Calculations on C7H14NNaO9P2 (P-1, No. 2) with HSE06 yield a theoretical least direct gap of 4.57 eV and a theoretical band gap with spin-orbit coupling of 4.54 eV.